| Formula | Space group | Case | Method | Result |
|---|---|---|---|---|
| Ag2GeTe2Se | Cmc21 | - | HSE06 with spin–orbit coupling | intrinsic electrical conductivity in the c direction divided by the relaxation time at 300 K 0.00013 ×10¹⁸ per Ω m s; intrinsic electrical conductivity in the c direction divided by the relaxation time at 600 K 0.052 ×10¹⁸ per Ω m s; intrinsic electrical conductivity in the c direction divided by the relaxation time at 900 K 0.40 ×10¹⁸ per Ω m s |
| beryllium monosulfide | P63mc, hexagonal | electrons | HSE06 with spin–orbit coupling | Seebeck coefficient S at T = 900 K and doping concentration 1e+18 cm⁻³ -622 μV K⁻¹; Seebeck coefficient S at T = 900 K and doping concentration 1e+19 cm⁻³ -424 μV K⁻¹; Seebeck coefficient S at T = 900 K and doping concentration 1e+20 cm⁻³ -229 μV K⁻¹; Seebeck coefficient S at T = 900 K and doping concentration 1e+21 cm⁻³ -74 μV K⁻¹ |
| LiCs2PO4 | Cmc21, orthorhombic | - | r2SCAN | distance to the convex hull 0.0 meV atom⁻¹; crystal binding energy relative to isolated atoms 4.66 eV atom⁻¹; D_calc 4.31 g/cm3 |
| MoWO6 | Amm2, orthorhombic | - | r2SCAN with spin–orbit coupling | intrinsic Seebeck coefficient at 900 K -548 μV K⁻¹ |
| ScZnF5 | C2/c, monoclinic | electrons | HSE06 with spin–orbit coupling | Seebeck coefficient S at T = 300 K and doping concentration 1e+18 cm⁻³ -438 μV K⁻¹; Seebeck coefficient S at T = 300 K and doping concentration 1e+19 cm⁻³ -246 μV K⁻¹; Seebeck coefficient S at T = 300 K and doping concentration 1e+20 cm⁻³ -94 μV K⁻¹; Seebeck coefficient S at T = 300 K and doping concentration 1e+21 cm⁻³ -3 μV K⁻¹ |
| CoEr6Br10 | P-1, triclinic | 600 K | r2SCAN+rVV10 | ω at 50% κ_ph accumulation (100 nm grains) 25 cm⁻¹; ω at 90% κ_ph accumulation (100 nm grains) 74 cm⁻¹ |
| scacchite (manganous chloride) | - | - | r2SCAN+U+rVV10 | vibrational Helmholtz energy A_vib at 50 K 31 meV atom⁻¹; vibrational Helmholtz energy A_vib at 100 K 27 meV atom⁻¹; vibrational Helmholtz energy A_vib at 200 K 8 meV atom⁻¹; vibrational Helmholtz energy A_vib at 298 K -22 meV atom⁻¹; vibrational Helmholtz energy A_vib at 600 K -156 meV atom⁻¹; vibrational Helmholtz energy A_vib at 1000 K -393 meV atom⁻¹ |
| BiZnCa2Sb | Cmc21, orthorhombic | 300 K | r2SCAN+rVV10 | ω at 50% κ_ph accumulation (100 nm grains) 49 cm⁻¹; ω at 90% κ_ph accumulation (100 nm grains) 182 cm⁻¹ |